DFT results

We ran detailed balance with unit sticking on rev-vdW-DF2 on the CHCOH adsorbate on Rh(111) (remark: this method missed its lab check on binding energies) and found that its log10 k_des (s⁻¹) at 200 °C is -18.4, its log10 k_des (s⁻¹) at 300 °C is -12.1 and its log10 k_des (s⁻¹) at 400 °C is -7.7.
We ran detailed balance with unit sticking on rev-vdW-DF2 on the cyclopentadiene/Mo(111) adsorption system (remark: this method missed its lab check on binding energies) and found that its log10 k_des (s⁻¹) at 200 °C is -6.6, its log10 k_des (s⁻¹) at 300 °C is -2.4 and its log10 k_des (s⁻¹) at 400 °C is 0.6.
When atomic bromine adsorbed on Al-terminated Al3Ta(110) is calculated with detailed balance with unit sticking on rev-vdW-DF2 (remark: this method missed its lab check on binding energies), the log10 k_des (s⁻¹) at 200 °C is -22.1, the log10 k_des (s⁻¹) at 300 °C is -15.9 and the log10 k_des (s⁻¹) at 400 °C is -11.5.
We ran detailed balance with unit sticking on rev-vdW-DF2 on the HN(CH3)2 adsorbate on W(110) (remark: this method missed its lab check on binding energies) and found that its log10 k_des (s⁻¹) at 200 °C is 3.0, its log10 k_des (s⁻¹) at 300 °C is 5.4 and its log10 k_des (s⁻¹) at 400 °C is 7.0.